Compound  Symmetry  Case  Functional  Volume per atom [A^3/atom]
Sn<sub>2</sub>CuAg<sub>5</sub>  Immm, orthorhombic  (010) plane strained biaxially by +0.8%  PBE  20.2